DFT results

RbNi2Se3 [R-3m]
functional: r2SCAN, of the electrons alone, at long wavelengths
real part of the refractive index: 3.532
birefringence δ: 1.853

Cs4W3Mo3O20 [C2, no. 5]
functional: r2SCAN, of the electrons alone, at long wavelengths
real part of the refractive index: 1.710
birefringence δ: 0.076

Na5LuW4O16 [C2/m, no. 12]
functional: r2SCAN, of the electrons alone, at long wavelengths
real part of the refractive index: 1.687
birefringence δ: 0.104

tetragonal barium cyanamide
functional: r2SCAN, of the electrons alone, at long wavelengths
real part of the refractive index: 1.922
birefringence δ: 0.192

Ni2P3S [P-1, no. 2]
functional: r2SCAN, of the electrons alone
real part of the refractive index: 4.257
birefringence δ: 0.481

zircon-type ScAsO4 [I41/amd]
functional: r2SCAN, of the electrons alone, at long wavelengths
real part of the refractive index: 1.960
birefringence δ: 0.145

aluminum orthoborate (AlBO3) [Imm2, no. 44]
functional: r2SCAN, of the electrons alone, at long wavelengths
real part of the refractive index: 1.530
birefringence δ: 0.090

bismuth tantalate (BiTaO4) [C2/c, no. 15]
functional: r2SCAN, of the electrons alone, at long wavelengths
real part of the refractive index: 2.350
birefringence δ: 0.196

TlAsTe2 [P2/c, no. 13]
functional: r2SCAN, of the electrons alone, at long wavelengths
real part of the refractive index: 5.020
birefringence δ: 1.100

ZrGeO4 [Cmmm]
functional: r2SCAN, of the electrons alone, at long wavelengths
real part of the refractive index: 2.119
birefringence δ: 0.128

MgAlSiN3 [Cc, no. 9]
functional: r2SCAN, of the electrons alone, at long wavelengths
real part of the refractive index: 2.029
birefringence δ: 0.040

ScAl2BC2O2 [P-3m1]
functional: r2SCAN, of the electrons alone, at long wavelengths
real part of the refractive index: 2.152
birefringence δ: 0.093

alpha-LiAlO2 [R-3m]
functional: r2SCAN, of the electrons alone, at long wavelengths
real part of the refractive index: 1.706
birefringence δ: 0.048
measured: LiAlO2 (orthorhombic, Pna21): refractive index 1.604 (at 589 nm, least principal value)

farringtonite Mg3(PO4)2 [P21/c]
functional: r2SCAN, of the electrons alone, at long wavelengths
real part of the refractive index: 1.546
birefringence δ: 0.015
measured: refractive index 1.544 (farringtonite, at 589 nm, middle principal value, natural mineral)

Rb4WRe2O12 [P-3]
functional: r2SCAN, of the electrons alone, at long wavelengths
real part of the refractive index: 1.593
birefringence δ: 0.024

β-NaFeO2-type cadmium germanium nitride
functional: r2SCAN, of the electrons alone, at long wavelengths
real part of the refractive index: 2.471
birefringence δ: 0.040